r2SCAN+rVV10 gives monoclinic Si5H10N2Te2 (C2/c) (under 6 GPa) a CBM effective mass of 0.87 m_0.
r2SCAN+rVV10 gives tetragonal Al3NiRhPt (P4mm) (ε_[110] = +1.2%, uniaxial) a density of states N(E) averaged over approximately E_F ± 0.2 eV of 0.375 states/eV per atom, an elastic strain energy of 1.027 meV per atom and an applied uniaxial stress (σ > 0 for tension) of 1.901 GPa.